Simulation summary

| compound | symmetry | functional | lattice thermal conductivity along the a axis at 300 K from the Boltzmann transport equation with r2SCAN [W/m·K] | phonon thermal conductivity along b at 300 K from r²SCAN Boltzmann transport calculations [W/m·K] | c-axis phonon thermal conductivity κ<sub>ph</sub> at T = 300 K (Boltzmann transport equation, r²SCAN meta-GGA) [W/m·K] | Λ at κ<sub>cum</sub>/κ<sub>L</sub> = 0.5 (r2SCAN phonon BTE, 300 K) [nm] | r2SCAN-BTE orientationally averaged lattice thermal conductivity at 300 K in the isotopically pure limit [W/m·K] | 4-phonon to total scattering rate ratio for heat-carrying modes (phonon BTE, r2SCAN, 300 K) [%] |
|---|---|---|---|---|---|---|---|---|
| AgCu2TaS4 | P-42m | r²SCAN | 3.74 | 3.74 | 2.69 | 131.2 | 3.41 | 17.4 |